| Formula | Space group | Case | Functional | Remark | Result |
|---|---|---|---|---|---|
| homogeneous gas-phase protolytic reaction between B(CH₃)₃ and PH₃ producing CH₃B(CH₃)PH₂ and CH₄ | - | - | PBE0-D3(BJ)//ωB97X-D3(BJ) | - | ΔH_rxn at 298 K -22.5 kJ mol⁻¹ |
| ruthenium monosilicide | #221 | vacancy-mediated migration of gold, Si-site substitutional–vacancy pair, vacancy also on the Si site | optB86b-vdW on r²SCAN geometries | not checked against measurements; activation energies built on it missed their lab check | E_m (3D) 2.00 eV; highest transition-state energy among the impurity hops, referenced to the ground-state impurity–vacancy complex 2.00 eV |
| (NH₂ + H)/Si(100)-(2×1) (one pair per dimer, all NH₂ on one side of the row) | - | F atom (bonded to Si of the surface; one of 2 alike) of reacted SF6 (split into F4S (with no bond to the surface) and 2 × F (on Si)), coverage = 0.85/nm2 | r²SCAN+rVV10 | other products may be lower | bond length between adsorbate F and surface Si 1.61 angstrom; height above the topmost non-hydrogen atom of the adsorbate-free surface -0.1 angstrom |
| thermal W ALD on W(110) using W((CH₃)₃CN)2(N(CH₃)₂)2 followed by NH₃ and then H₂ | - | doses: 10 Pa for 2 s then 100 Pa for 10 s then 100 Pa for 10 s, with 5 s purges | a mean-field microkinetic model on rev-vdW-DF2 (worse than guessing on published processes) | this model missed its lab check; the model has no sink for the precursor's carbon, so any that stays limits growth; no growth of W, with solid WC favoured; that may be false, as this functional puts deposition too far uphill | net GPC (W, 100 °C) 0.00 atoms/nm²; net GPC (W, 200 °C) 0.00 atoms/nm²; net GPC (W, 300 °C) 0.00 atoms/nm²; net GPC (W, 400 °C) 0.00 atoms/nm² |
| pristine Al(111) | - | Si atom (in Cl5Si2; bonded to 3 Cl and Si) of reacted Si2Cl6 (split into Cl5Si2 (on Al) and Cl (on Al)), coverage = 0.91/nm2 | r²SCAN ΔSCF on r²SCAN+rVV10 geometries | not checked against measurements; other products may be lower | Si 2p3/2 core-level shift in the initial-state approximation (referenced to Si bonded to 3 Cl and Si in gas-phase Si₂Cl₆, with the pre-adsorption work function added) -0.84 eV |
| hydroxylated monoclinic HfO2(-111), with 2.3 terminal OH, 2.3 bridging OH and 2.3 H2O per nm² | - | recoil ejection of Hf from the surface, kick along the outward normal to the Hf atom, which has 6 Hf-O bonds to the surface and lies 2.31 Å below the highest atom, 1.31 nm² cell at 0 K | r2SCAN | not checked against measurements | vertical dissociation energy for removing a neutral hafnium atom at fixed geometry 24.72 eV |
| OH-bearing amorphous InGaZnO₄ in reconstructed form, with OH exchanged for Br at 1.7 per nm² | - | recoil ejection of Br from the surface, 5.108 eV primary knock-on atom Br, 0.85 Å deeper than the outermost atom, 1 Br–Ga bond to the slab, directed along the normal toward vacuum, 1.16 nm² cell, 0 K, one simulation | r²SCAN molecular dynamics | a learned potential made the glass | vertical rise Δz of Br at 14.8 fs 0.51 angstrom; vertical rise Δz of Br at 31.3 fs 1.02 angstrom; vertical rise Δz of Br at 49.3 fs 1.50 angstrom; vertical rise Δz of Br at 71.8 fs 2.01 angstrom; vertical rise Δz of Br at 98.8 fs 2.51 angstrom; vertical rise Δz of Br at 131.8 fs 3.02 angstrom |
| acac* → CH₃C(O)CHC(CH₂)O* + H* step on an Al-terminated Ni₂Al₃(101̄1) slab | - | acac: acetylacetonate | harmonic transition-state theory on r²SCAN+rVV10//rev-vdW-DF2 | the same calculation in rev-vdW-DF2 missed its lab check on barriers | decadic logarithm of the forward rate coefficient in s⁻¹ at 200 °C 4.3; decadic logarithm of the forward rate coefficient in s⁻¹ at 300 °C 5.7; decadic logarithm of the forward rate coefficient in s⁻¹ at 400 °C 6.7; log₁₀(k_−1/s⁻¹), reverse step, per site with θ = 1 for each reacting adsorbate, T = 300 °C -1.2 |
| polar orthorhombic (Pca21) HfO2 with N on 1.56% of the anion sites and H on 1.56% of the anion sites | - | stress-free, Hf32O62NH cell, uniform polarization reversal through the tetragonal structure | LDA | not checked against measurements | activation barrier for ferroelectric switching 74.2 meV per formula unit; energy difference between the reversed and initial states at fixed dopant positions 3.3 meV per formula unit; c-axis spontaneous polarization, half the polarization change on switching 55.4 μC/cm2 |
| rhombohedral yttrium oxide fluoride | - | niobium on the yttrium site | HSE06 | less sure for a partly filled d or f shell; the carriers may be the host's own; a charge may not be stable; the host's gap may be too narrow | transition level (0/−2) above E_v 6.08 eV; transition level (0/−2) below E_c 0.56 eV |
| individual F atom on a suspended, defect-free hexagonal bilayer SiO₂ membrane | - | - | HSE06-D3(BJ) on r²SCAN+rVV10 geometries | barely checked against measurements | energy released on binding the free atom at its most stable site 0.81 eV; adsorption energy vs ½ F₂ at the lowest-energy site -0.05 eV |
| isolated indium adatom supported on monolayer hexagonal BN | - | - | r²SCAN+rVV10 | - | closest N separation at the energetically most favourable adsorption site 2.99 angstrom; height above the topmost atom of the clean surface at the most stable adsorption site 3.02 angstrom; Bader charge at the preferred adsorption site 0.06 e; unsigned Hirshfeld spin moment of the adatom in its ground-state adsorption site 0.81 μB |
| Al₂O₃ on (0001) Al₀.₂₅Ga₀.₇₅N | - | Al atom (bonded to 4 O at 1.70 to 1.83 Å; 2.5 Å from the defect's centre; 4.5 Å into the amorphous Al2O3 from the interface at the Ga face (0001) of Al0.25Ga0.75N) at interstitial H (charge -1; 3.4 Å into the amorphous Al2O3 from the interface at the Ga face (0001) of Al0.25Ga0.75N) in a stack | r²SCAN ΔSCF on HSE06 geometries | atoms' shifts narrowly missed their lab check; one small model of the interface; the glass has partly ordered; the frozen core made Al's shifts 12% off in test molecules; includes this model's interface dipole | Al 2p binding energy shift referenced to the average in the interior of defect-free Al₀.₂₅Ga₀.₇₅N 0.47 eV |
| monoclinic ZrO2 | P21/c | Ge on Zr's site next to Mg on Zr's site, charge -1, spin 1/2, about C1 symmetry, nucleus: Ge with 6 O at 1.85 to 2.04 Å, part of the defect, 1.85 Å from the atom with the most spin | HSE06 | this charge is never the stable one; the isotropic part lacks core polarization | isotropic ⁷³Ge hyperfine constant 8.84 MHz; uniaxial part (A∥ − A_iso)/2 of the Ge-73 hyperfine tensor 0.24 MHz |
| bare hexagonal La2O3(0001) | - | ordered monolayer of the thiol C10H5F17S (R-SH → RS* + H*, R = 1H,1H,2H,2H-perfluorodecyl, H* on a surface anion), 3.74 molecules per nm², 2 per cell | optB88-vdW on rev-vdW-DF2 geometries | not checked against measurements; includes a rearrangement of the surface | SAM formation energy per molecule vs the unfunctionalized surface and gas-phase precursor (negative if exothermic) -2.47 eV |
| corundum (aluminium oxide) | - | yttrium–oxygen defect pair (Y_Al–Oᵢ), charge +2, spin 1, about C1 symmetry, nucleus: Y with 8 O at 2.07 to 2.96 Å, part of the defect, 4.21 Å from the atom with the most spin | r²SCAN on HSE06 geometries | the isotropic part lacks core polarization | A_iso(⁸⁹Y) -3.82 MHz; Y-89 axial HFCC b (A∥ = a_iso + 2b) -1.37 MHz |